Calculated properties

With r2SCAN+rVV10, we obtain for MoO<sub>2</sub>Cl<sub>2</sub> over fluorinated m-HfO<sub>2</sub>(001) (7.6 F_br per nm²) (molecularly adsorbed at 0.95 per nm²) (remark: partly dissociated, with a bond stretched by over 18%; one of several forms of this termination; the surface is metastable, as it has a lower form) a minimum Cl-Hf distance between adsorbate Cl and surface Hf of 2.58 Å, a minimum O-Hf distance between adsorbate O and surface Hf of 2.21 Å, a minimum Mo-O distance between adsorbate Mo and surface O of 1.94 Å, a maximum adsorption-induced Mo–Cl bond length change of 0.405 Å and a maximum adsorption-induced Mo–O bond length change of 0.082 Å.